Relaxed structures from a DFT study of MoCl5 adsorbed on hydroxylated bixbyite In2O3(111), with 3.4 bridging OH per nm²

They can include metastable forms and reference structures, such as a clean host or a free molecule. Learned potentials proposed many of the starting structures, and made any amorphous part.

A slab (Cl5H12In48MoO78, net moment 1 μB), relaxed in r2SCAN+rVV10 with the first 49 atoms held:
144
Lattice="14.3236 0 0 -7.1618 12.4046 0 0 0 32" pbc="T T F"
H 4.276 0.312 5.001
H 11.913 3.546 5
H 5.291 8.563 5
H 0.086 6.326 5.257
H -1.729 9.163 5.256
H 1.632 9.319 5.257
O 4.125 0.157 5.938
O 12.12 3.493 5.937
O 5.232 8.755 5.94
O -0.043 6.332 6.211
O 1.694 9.202 6.211
O -1.659 9.272 6.21
O 3.449 5.996 6.622
O -3.696 6.417 6.621
O 0.241 12.394 6.621
O 8.838 3.029 6.812
O 5.363 3.233 6.812
O 7.277 6.14 6.812
O 10.528 0.131 6.859
O 2.008 3.218 6.858
O 8.942 9.053 6.859
In -1.904 5.331 7.169
In 3.492 8.091 7.17
In -1.595 11.385 7.169
In 3.666 1.933 7.328
In 7.031 1.986 7.265
In 10.812 2.209 7.328
In 9.084 5.096 7.264
In 5.364 5.319 7.264
In 7 8.26 7.328
In -0.003 8.269 7.389
In 1.7 5.216 7.525
In -3.497 8.32 7.525
In 1.79 11.269 7.525
In 0.347 2.245 7.673
In -5.394 10.978 7.673
In 5.04 11.583 7.672
O 1.87 0.644 7.817
O 12.826 1.298 7.816
O 6.782 10.46 7.818
O -0.257 4.351 8.133
O 3.517 10.007 8.134
O -3.268 10.448 8.133
O 5.279 0.783 8.196
O 11.002 4.181 8.196
O 5.197 7.437 8.195
O -1.653 7.294 8.305
O 1.667 7.327 8.305
O -0.021 10.185 8.306
O 7.321 2.243 9.339
O 5.454 4.929 9.329
O 8.717 5.173 9.339
O 3.489 2.364 9.524
O 7.457 8.198 9.522
O 10.536 1.832 9.563
O 1.931 4.898 9.68
O -3.909 8.267 9.686
O 1.955 11.654 9.712
O 0.298 2.034 9.839
O -5.557 11.135 9.838
O 5.268 11.65 9.836
In 2.053 0.873 10.141
In 5.395 1.306 10.194
In 12.55 1.345 10.15
In 10.497 4.029 10.205
In 5.574 7.069 10.206
In 6.896 10.18 10.161
In -0.003 4.158 10.308
In -3.569 10.321 10.324
In 3.578 10.32 10.3
In 7.159 4.117 10.374
In 3.798 4.249 10.436
In 8.754 1.179 10.537
In 1.777 6.952 10.464
In 8.909 6.969 10.466
In -2.065 7.392 10.464
In 0.263 10.464 10.458
O -0.288 6.256 10.772
O 1.907 9.033 10.796
O -1.608 9.536 10.802
O -1.928 3.382 10.939
O 5.211 9.036 10.93
O -3.283 12.395 10.91
O 6.887 0.098 11.097
O 10.816 5.902 11.122
O 3.762 6.428 11.108
O 5.632 3.019 11.437
O 8.888 3.247 11.414
O 6.994 6.007 11.378
O 1.633 1.009 12.285
O 12.682 0.95 12.287
O 7.199 10.489 12.294
O 3.272 4.114 12.429
O 3.642 10.713 12.423
O 0.269 3.975 12.484
O 9.006 7.451 12.476
O -3.907 10.175 12.471
O 9.025 0.82 12.73
O -1.903 7.581 12.718
O 0.377 10.276 12.712
O 1.476 7.031 12.808
In -0.352 6.071 12.97
In 2.099 9.155 13.031
In -1.645 3.068 13.097
In 5.38 9.428 13.091
In -1.79 9.637 13.06
In -3.754 12.355 13.062
In 0.011 12.342 13.23
In -7.137 12.4 13.206
In 3.464 6.117 13.313
In -3.662 6.345 13.33
In 10.944 0.167 13.418
In 5.063 3.289 13.426
In 1.859 2.959 13.476
In 9.075 2.985 13.479
In 7.282 6.302 13.451
In 8.758 9.285 13.465
O -1.899 11.666 13.615
O 3.807 8.167 13.705
O -2.004 5.047 13.771
O 8.953 5.029 13.893
O 5.439 5.293 13.881
O 3.64 1.871 14.025
O 10.955 2.232 14.026
O 6.917 8.31 14.023
O 6.992 2.279 14.052
O 0.028 1.957 14.395
O -5.476 11.428 14.388
O 5.54 11.473 14.363
O 2.227 4.799 14.672
O -4.139 8.076 14.663
H 6.941 2.074 14.998
H -0.118 1.965 15.347
Cl 2.636 10.905 15.267
H 5.493 11.344 15.318
H -5.385 11.56 15.339
Cl -0.724 9.122 15.403
O 0.075 12.139 15.434
H -3.747 8.238 15.526
H 2.21 4.898 15.628
Mo 0.411 11.088 16.762
Cl 1.445 9.259 17.753
Cl -1.503 11.168 17.99
Cl 8.645 0.209 18.096

A slab (Cl5H12In48MoO78, net moment 1 μB), relaxed in r2SCAN+rVV10 with the first 49 atoms held:
144
Lattice="14.3236 0 0 -7.1618 12.4046 0 0 0 32" pbc="T T F"
H 4.276 0.312 5.001
H 11.913 3.546 5
H 5.291 8.563 5
H 0.086 6.326 5.257
H -1.729 9.163 5.256
H 1.632 9.319 5.257
O 4.125 0.157 5.938
O 12.12 3.493 5.937
O 5.232 8.755 5.94
O -0.043 6.332 6.211
O 1.694 9.202 6.211
O -1.659 9.272 6.21
O 3.449 5.996 6.622
O -3.696 6.417 6.621
O 0.241 12.394 6.621
O 8.838 3.029 6.812
O 5.363 3.233 6.812
O 7.277 6.14 6.812
O 10.528 0.131 6.859
O 2.008 3.218 6.858
O 8.942 9.053 6.859
In -1.904 5.331 7.169
In 3.492 8.091 7.17
In -1.595 11.385 7.169
In 3.666 1.933 7.328
In 7.031 1.986 7.265
In 10.812 2.209 7.328
In 9.084 5.096 7.264
In 5.364 5.319 7.264
In 7 8.26 7.328
In -0.003 8.269 7.389
In 1.7 5.216 7.525
In -3.497 8.32 7.525
In 1.79 11.269 7.525
In 0.347 2.245 7.673
In -5.394 10.978 7.673
In 5.04 11.583 7.672
O 1.87 0.644 7.817
O 12.826 1.298 7.816
O 6.782 10.46 7.818
O -0.257 4.351 8.133
O 3.517 10.007 8.134
O -3.268 10.448 8.133
O 5.279 0.783 8.196
O 11.002 4.181 8.196
O 5.197 7.437 8.195
O -1.653 7.294 8.305
O 1.667 7.327 8.305
O -0.021 10.185 8.306
O 7.327 2.24 9.339
O 5.465 4.926 9.327
O 8.727 5.182 9.341
O 3.494 2.363 9.526
O 7.449 8.206 9.528
O 10.539 1.836 9.563
O 1.937 4.895 9.678
O -3.916 8.261 9.679
O 1.956 11.653 9.72
O 0.301 2.029 9.839
O -5.56 11.145 9.832
O 5.251 11.648 9.846
In 2.06 0.876 10.149
In 5.4 1.312 10.191
In 12.549 1.343 10.159
In 10.504 4.032 10.208
In 5.574 7.084 10.21
In 6.888 10.186 10.162
In 0.005 4.155 10.302
In -3.587 10.326 10.298
In 3.563 10.332 10.349
In 7.165 4.122 10.37
In 3.808 4.25 10.436
In 0.269 10.45 10.448
In 8.763 1.183 10.544
In 1.791 6.948 10.465
In 8.906 6.973 10.469
In -2.063 7.383 10.45
O -0.292 6.255 10.767
O 1.908 9.027 10.811
O -1.624 9.525 10.75
O -1.918 3.385 10.928
O -3.267 12.392 10.924
O 5.195 9.057 10.952
O 6.879 0.087 11.088
O 10.837 5.908 11.132
O 3.779 6.413 11.098
O 5.65 3.014 11.44
O 8.886 3.263 11.408
O 7.001 6.019 11.376
O 12.689 0.939 12.294
O 1.651 1.003 12.288
O 7.227 10.472 12.274
O 3.291 4.095 12.43
O -3.908 10.179 12.439
O 0.286 3.964 12.474
O 9.036 7.455 12.476
O 3.559 10.704 12.542
O 9.036 0.823 12.712
O 0.316 10.241 12.679
O 1.508 6.978 12.764
O -1.859 7.61 12.762
In -0.325 6.06 12.961
In -1.816 9.656 12.953
In -1.625 3.082 13.083
In 2.06 9.097 13.082
In 5.383 9.426 13.12
In -3.732 12.343 13.078
In 0.012 12.325 13.198
In -7.121 12.386 13.194
In 3.493 6.098 13.314
In -3.644 6.35 13.335
In 5.082 3.273 13.43
In 10.955 0.199 13.477
In 1.875 2.945 13.478
In 9.07 2.993 13.473
In 7.291 6.3 13.452
In 8.763 9.287 13.456
O 3.838 8.135 13.687
O -1.887 11.606 13.706
O -1.977 5.071 13.768
O 8.963 5.042 13.899
O 5.462 5.273 13.882
O 3.664 1.851 14.025
O 10.967 2.307 13.956
O 6.941 8.3 14.03
O 6.999 2.247 14.066
O 5.628 11.377 14.321
O 0.044 1.947 14.39
O -5.441 11.419 14.377
O -4.044 8.152 14.644
O 2.244 4.781 14.67
H 6.967 2.069 15.019
H -0.107 1.954 15.342
H 5.509 11.32 15.278
H -5.366 11.545 15.33
O 0.464 11.997 15.272
Cl 1.112 9.057 15.485
H 2.216 4.883 15.625
H -3.949 8.148 15.601
Cl 3.259 12.106 15.939
Mo 0.895 11.308 16.797
Cl -1.128 10.534 17.526
Cl 7.898 0.837 18.028
Cl 2.237 10.201 18.323

A slab (Cl5H12In48MoO78, net moment 1 μB), relaxed in r2SCAN+rVV10 with the first 49 atoms held:
144
Lattice="14.3236 0 0 -7.1618 12.4046 0 0 0 32" pbc="T T F"
H 4.276 0.312 5.001
H 11.913 3.546 5
H 5.291 8.563 5
H 0.086 6.326 5.257
H -1.729 9.163 5.256
H 1.632 9.319 5.257
O 4.125 0.157 5.938
O 12.12 3.493 5.937
O 5.232 8.755 5.94
O -0.043 6.332 6.211
O 1.694 9.202 6.211
O -1.659 9.272 6.21
O 3.449 5.996 6.622
O -3.696 6.417 6.621
O 0.241 12.394 6.621
O 8.838 3.029 6.812
O 5.363 3.233 6.812
O 7.277 6.14 6.812
O 10.528 0.131 6.859
O 2.008 3.218 6.858
O 8.942 9.053 6.859
In -1.904 5.331 7.169
In 3.492 8.091 7.17
In -1.595 11.385 7.169
In 3.666 1.933 7.328
In 7.031 1.986 7.265
In 10.812 2.209 7.328
In 9.084 5.096 7.264
In 5.364 5.319 7.264
In 7 8.26 7.328
In -0.003 8.269 7.389
In 1.7 5.216 7.525
In -3.497 8.32 7.525
In 1.79 11.269 7.525
In 0.347 2.245 7.673
In -5.394 10.978 7.673
In 5.04 11.583 7.672
O 1.87 0.644 7.817
O 12.826 1.298 7.816
O 6.782 10.46 7.818
O -0.257 4.351 8.133
O 3.517 10.007 8.134
O -3.268 10.448 8.133
O 5.279 0.783 8.196
O 11.002 4.181 8.196
O 5.197 7.437 8.195
O -1.653 7.294 8.305
O 1.667 7.327 8.305
O -0.021 10.185 8.306
O 7.297 2.271 9.327
O 5.458 4.948 9.333
O 8.728 5.236 9.335
O 10.537 1.836 9.507
O 3.473 2.36 9.536
O 7.468 8.222 9.537
O 1.931 4.894 9.703
O -3.882 8.267 9.707
O 1.955 11.64 9.679
O 0.285 2.021 9.835
O -5.556 11.123 9.844
O 5.25 11.647 9.838
In 2.044 0.869 10.151
In 5.403 1.296 10.207
In 12.531 1.342 10.151
In 10.484 4.037 10.191
In 5.603 7.081 10.193
In 6.875 10.198 10.15
In -0.032 4.164 10.307
In -3.57 10.319 10.325
In 3.558 10.332 10.312
In 8.746 1.193 10.434
In 7.158 4.149 10.373
In -2.015 7.352 10.443
In 3.81 4.23 10.491
In 1.767 6.933 10.467
In 8.92 7.003 10.507
In 0.255 10.481 10.463
O 1.874 9.035 10.784
O -1.607 9.465 10.846
O 12.364 3.373 10.917
O -0.3 6.247 10.918
O 5.192 9.046 10.936
O -3.281 12.379 10.914
O 6.881 0.057 11.083
O 10.857 5.93 11.127
O 3.807 6.43 11.075
O 5.566 3.065 11.387
O 8.88 3.334 11.367
O 7.038 6.061 11.395
O 12.632 0.918 12.292
O 1.637 0.961 12.304
O 7.167 10.516 12.287
O 9.133 0.86 12.438
O 0.278 3.798 12.402
O 3.31 4.152 12.545
O -3.893 10.231 12.518
O 3.581 10.674 12.479
O 9.113 7.492 12.554
O 1.618 6.967 12.706
O 0.352 10.245 12.798
O -2.059 7.723 13.049
In 2.068 9.102 12.99
In -1.77 9.839 13.021
In -1.701 3.008 13.07
In 5.338 9.455 13.092
In -3.714 12.395 13.091
In 14.3 0.008 13.233
In 3.608 6.158 13.23
In 7.34 0.063 13.307
In 0.015 5.766 13.273
In 10.657 6.147 13.283
In 8.96 2.924 13.44
In 8.695 9.361 13.412
In 10.821 0.172 13.466
In 1.875 2.895 13.462
In 5.228 3.186 13.47
In 7.308 6.306 13.478
O -1.787 11.838 13.62
O -1.919 5.021 13.69
O 3.786 8.196 13.789
O 7.046 2.165 13.876
O 8.947 5.005 13.862
O 5.484 5.272 13.883
H -1.595 7.547 13.895
O 3.644 1.885 14.048
O 10.888 2.264 14.021
O 6.898 8.322 13.968
O -0.011 1.912 14.402
O -5.529 11.397 14.41
O 5.444 11.45 14.397
O 1.61 4.78 14.584
O 1.907 11.945 14.668
O -1.969 9.649 15.247
H 5.506 11.311 15.349
H -0.153 1.91 15.355
Cl -0.146 7.37 15.393
Cl -4.312 7.877 15.387
H -5.423 11.424 15.37
H 1.449 4.888 15.527
H 1.83 11.918 15.626
Mo -2.193 8.819 16.724
Cl -2.419 6.791 17.79
Cl -3.737 10.116 17.794
Cl -0.468 9.612 17.979

A slab (Cl5H12In48MoO78, net moment 1 μB), relaxed in r2SCAN+rVV10 with the first 49 atoms held:
144
Lattice="14.3236 0 0 -7.1618 12.4046 0 0 0 32" pbc="T T F"
H 4.276 0.312 5.001
H 11.913 3.546 5
H 5.291 8.563 5
H 0.086 6.326 5.257
H -1.729 9.163 5.256
H 1.632 9.319 5.257
O 4.125 0.157 5.938
O 12.12 3.493 5.937
O 5.232 8.755 5.94
O -0.043 6.332 6.211
O 1.694 9.202 6.211
O -1.659 9.272 6.21
O 3.449 5.996 6.622
O -3.696 6.417 6.621
O 0.241 12.394 6.621
O 8.838 3.029 6.812
O 5.363 3.233 6.812
O 7.277 6.14 6.812
O 10.528 0.131 6.859
O 2.008 3.218 6.858
O 8.942 9.053 6.859
In -1.904 5.331 7.169
In 3.492 8.091 7.17
In -1.595 11.385 7.169
In 3.666 1.933 7.328
In 7.031 1.986 7.265
In 10.812 2.209 7.328
In 9.084 5.096 7.264
In 5.364 5.319 7.264
In 7 8.26 7.328
In -0.003 8.269 7.389
In 1.7 5.216 7.525
In -3.497 8.32 7.525
In 1.79 11.269 7.525
In 0.347 2.245 7.673
In -5.394 10.978 7.673
In 5.04 11.583 7.672
O 1.87 0.644 7.817
O 12.826 1.298 7.816
O 6.782 10.46 7.818
O -0.257 4.351 8.133
O 3.517 10.007 8.134
O -3.268 10.448 8.133
O 5.279 0.783 8.196
O 11.002 4.181 8.196
O 5.197 7.437 8.195
O -1.653 7.294 8.305
O 1.667 7.327 8.305
O -0.021 10.185 8.306
O 7.318 2.248 9.323
O 5.468 4.939 9.32
O 8.73 5.211 9.328
O 10.556 1.845 9.525
O 3.476 2.343 9.517
O 7.45 8.226 9.516
O 1.93 4.885 9.695
O -3.901 8.267 9.694
O 1.954 11.646 9.683
O 5.255 11.652 9.838
O 0.287 2.043 9.857
O -5.554 11.131 9.851
In 12.539 1.343 10.148
In 6.877 10.195 10.148
In 2.054 0.875 10.167
In 5.415 1.279 10.207
In 10.493 4.035 10.199
In 5.578 7.074 10.2
In -0.005 4.164 10.329
In -3.568 10.321 10.337
In 3.562 10.339 10.306
In 7.163 4.13 10.369
In 3.827 4.217 10.446
In 8.89 6.993 10.45
In 8.755 1.189 10.458
In 1.811 6.931 10.453
In -2.059 7.385 10.459
In 0.255 10.476 10.469
O -0.313 6.254 10.814
O 1.891 9.035 10.762
O -1.609 9.495 10.834
O 5.188 9.047 10.925
O -3.276 12.379 10.937
O -1.934 3.391 10.968
O 6.883 0.048 11.116
O 3.802 6.407 11.106
O 10.844 5.906 11.155
O 5.601 3.038 11.371
O 8.889 3.315 11.366
O 7.027 6.044 11.364
O 12.646 0.911 12.288
O 1.632 1.006 12.306
O 7.154 10.52 12.285
O 3.308 4.06 12.427
O 9.026 7.555 12.447
O 9.137 0.847 12.464
O -3.871 10.186 12.527
O 3.595 10.667 12.482
O 0.201 4.015 12.577
O 1.569 6.963 12.682
O 0.365 10.19 12.79
O -1.919 7.55 12.865
In -0.292 6.113 13.02
In 2.096 9.078 12.962
In -1.659 2.953 13.075
In 5.316 9.422 13.084
In -1.746 9.658 13.06
In -3.67 12.347 13.102
In -0.002 0.01 13.219
In 7.327 0.011 13.324
In 3.53 6.046 13.313
In 10.566 6.361 13.266
In 8.958 2.939 13.437
In 7.264 6.301 13.449
In 8.662 9.375 13.411
In 10.821 0.16 13.48
In 1.907 2.944 13.48
In 5.226 3.157 13.451
O -1.774 11.66 13.7
O 8.954 5.049 13.825
O 5.487 5.227 13.841
O 3.771 8.141 13.771
O 7.056 2.129 13.875
O -2.093 4.993 13.902
O 3.677 1.83 14.018
O 10.911 2.278 14.02
O 6.86 8.311 13.957
O 0.012 1.95 14.406
O -5.524 11.437 14.389
O 5.453 11.481 14.401
O 2.439 4.676 14.709
O 1.916 11.915 14.681
H -2.125 5.007 14.874
Cl -4.38 8.065 15.237
H -5.433 11.48 15.347
H -0.121 1.932 15.361
H 5.509 11.342 15.353
H 2.045 4.97 15.535
Cl 0.374 6.782 15.494
H 1.839 11.901 15.639
Cl -1.334 9.463 15.848
O -2.387 6.115 16.557
Mo -1.448 7.405 17.042
Cl -2.773 8.474 18.579
Cl 0.003 6.778 18.685
